wurtzite AlN with 25% Zn and 25% Sn on the cation sublattice, unstressed, disorder represented by a single Al<sub>24</sub>Zn<sub>12</sub>Sn<sub>12</sub>N<sub>48</sub> quasirandom cell; r2SCAN+rVV10; cell volume normalised by the number of cation sites: 23.67 Å^3; ratio of the c to the a lattice parameter: 1.614; mean internal coordinate u: 0.3789
In<sub>2</sub>O<sub>3</sub> in the amorphous state, O atom (bonded to 4 In at 2.08 to 2.26 Å), non-defective cell, melt-quench realization 3; LAK on r2SCAN geometries (remark: such values missed their lab check; a learned potential made the glass); nuclear quadrupole coupling constant C_Q of ¹⁷O: 1.49 MHz
H atom transfer from adsorbed CH<sub>3</sub>CH<sub>2</sub>CHC to the Si-terminated Mo<sub>3</sub>Si(110) surface, leaving CH<sub>3</sub>CHCHC*; rev-vdW-DF2; C-H bond length in the transition state (breaking bond): 1.64 Å; ν‡ (magnitude of the imaginary frequency, fixed slab): 964 1/cm; net charge on the adsorbate at the saddle point (Bader partitioning): -1.38 e; ZPE correction to E<sub>a</sub>,fwd: -0.16 eV
vapor-phase ligand metathesis of Si(OCH<sub>3</sub>)<sub>4</sub> with SiH<sub>2</sub>Cl<sub>2</sub> giving SiCl(OCH<sub>3</sub>)<sub>3</sub> and SiH<sub>2</sub>ClOCH<sub>3</sub>; r2SCAN-D4//ωB97X-D3(BJ) (remark: not checked against measurements); H(products) − H(reactants) at 298 K: -5.0 kJ/mol